Calculated properties

hexagonal InSc$_4$C$_2$S(11$\bar{2}$0) slab in P$\bar{6}$m2, 5.0 Å film
functional: r2SCAN
surface energy: 1.70 J/m2

tetragonal tungsten trioxide in P4/ncc, Li$_{\mathrm{W}}$, 1 in 8
functional: BLYP
remark: doubtful: the moment doesn't fit the electron count, so bands are partly filled on this k-mesh
net spin moment of the cell: 2.495 μB
largest spin moment on one atom: 0.910 μB